1. SrAu3Al2 in Pnma, r2SCAN structure, axes b < c < a: hybrid DFT (HSE06) Sharvin conductance per unit area through the (111) plane 0.355 ×10¹⁵ S/m²
2. a-Si3N4 with an areal density of 4.3 per nm² for NH2 and 4.3 per nm² for NH, inhibitor layer of iodoethane (bound by EtI + H* → C2H5* + HI), cell footprint 1.16 nm²: rev-vdW-DF2//r2SCAN+rVV10 (remark: r2SCAN+rVV10 missed its lab check on layers' densities and losses; one patch of a glass that a learned potential made; the full layer is unfavourable at 200 °C and 100 Pa; the slab has a lower form; this layer may not form) areal density at saturation (limit: no sites left, or further molecules bound more than 0.5 eV less strongly than the first) 5.2 molecules per nm²
3. reaction BCl2(OH2)(g) + e⁻ → BCl2(g) + H2O⁺(g) + 2e⁻: PBE0-D3(BJ)//ωB97X-D3(BJ) (remark: not checked against measurements) reaction threshold energy from thermochemistry at 0 K 12.78 eV
4. 2H-MoS2 in P6_3/mmc, Sn_Mo defect: r2SCAN+rVV10 with HSE06 band edges highest stable charge q 0.00 e, lower end of the stable charge-state range -2 e
5. amorphous InGaZnO4 of low density (5.24 g/cm³), O atom (neighbours Ga at 1.89 Å (which has 4 O), Zn at 2.05 Å (4 O), In at 2.15 Å (5 O), In at 2.33 Å (4 O); 3.13 Å from the defect) at an O vacancy (charge +1; the missing O was bonded to 2 In and 2 Zn; nearest metals In at 1.8 Å, In at 2.1 Å, Zn at 2.2 Å, Zn at 2.3 Å and Ga at 3.4 Å): DFT (r2SCAN) (remark: a learned potential made the glass; this form is never the stable one in HSE06) local s spin magnetization inside the PAW sphere 0.004 electrons, p-projected spin density integrated over the atomic PAW sphere 0.047 electrons
6. oxygen vacancy defect in an amorphous HfO2 capacitor with top and bottom TaN(001) electrodes and 4.8 more oxygen atoms per nm², distance to the outermost electrode plane 3.8 Å, interface 2, in am-HfO2, coordination 3 Hf, sheet density 8.0×10¹³ cm⁻²: hybrid DFT (HSE06) (remark: one site in one model; includes a wider rearrangement of the stack; not checked against measurements) E_f at the electrode's E_F (O2 molecule reference) 4.72 eV, oxygen scavenging energy of this site, with the O filling an existing N vacancy of the electrode (negative = favorable) 3.17 eV, interface segregation energy of O from this site, nearer interface (negative if favourable) 2.18 eV
7. ZrO2:Al (Pca2₁, 6.25% cation-site substitution, 1.56% of O sites vacant for charge balance), (111) film, biaxial strain ε = +2%, one quasi-random cation arrangement in a Zr30Al2O63 cell: r2SCAN+rVV10 (remark: the polar phase is strongly distorted) volume per cation site 34.20 Å^3, average polar anion displacement relative to the fluorite structure 0.203 Å, mean in-plane stress (tensile positive) 4.1 GPa
8. SiO2 on a Si(001) substrate (model #2), Si dangling bond (backed by three Si, a centre of the Pb family) near the interface, 1.2 Å into the Si from interface 2, total charge 0, reaction: Si-H + H2O → Si-OH + H2: HISS (remark: one path at one site in one model; a route with other bond changes is lower; not checked against measurements) relative energy of the transition structure (zero: neutral passivated defect alone + gaseous H2O) 2.52 eV
9. the gas-phase reaction Zr(N(CH3)2)4 → Zr(CH3NCH2)(N(CH3)2)2 + HN(CH3)2: PBE0-D3(BJ) TS imaginary mode frequency (absolute value) 1406 1/cm, C-H separation at the saddle point for the dissociating bond 1.487 Å, Zr-N separation at the saddle point for the dissociating bond 2.251 Å, N-H separation at the saddle point for the nascent bond 1.312 Å
10. zinc-blende Si0.5Ge0.5, Pd_Si defect, ordered compound, not a random alloy, M_tot(q = -1) = 1 μB, M_tot(q = -2) = 0 μB: hybrid DFT (HSE06) (remark: the spin is unsure; such values missed their lab check) FWHM at 0 K of the luminescence from hole capture by a centre of charge -2 0.11 eV
11. isolated Nb⁰–Sb⁰ atom pair, lowest electronic state found, unrestricted calculation: scalar-relativistic MP2 (remark: unlike r2SCAN's) number of excess majority-spin electrons at a distance of 0.4 Å 0.00, number of excess majority-spin electrons at a distance of 0.45 Å 0.00, number of excess majority-spin electrons at a distance of 1.3 Å 0.00, number of excess majority-spin electrons at a distance of 1.8 Å 2, number of excess majority-spin electrons at a distance of 2 Å 0.00, number of excess majority-spin electrons at a distance of 2.2 Å 0.00
12. Al(CH3)2Br adspecies on the Al termination of Al3Ta(110): detailed balance with unit sticking on optB88-vdW//rev-vdW-DF2 (remark: the same calculation in rev-vdW-DF2 missed its lab check on binding energies) log10 of the desorption rate constant in s⁻¹ at 200 °C 2.6, log10 of the desorption rate constant in s⁻¹ at 300 °C 5.2, log10 of the desorption rate constant in s⁻¹ at 400 °C 7.1